formula & space group & functional & remark & energy of mixing from Rb2LaBiTe4 and Rb2LaBiS4 in the P2/m structure [meV/atom] \\
\hline
Rb2LaBiTe2S2 & P2/m & vdW-DF3-opt1 & doubtful: the cell and its end members may not have kept one structure & 40.76 \\